Crystal; Symmetry; Theory; Volume scaling exponent of the magnetic moment; B [GPa]
Ga3CoCa3Ge2; No. 189; DFT-r2SCAN; 1.59; 59.5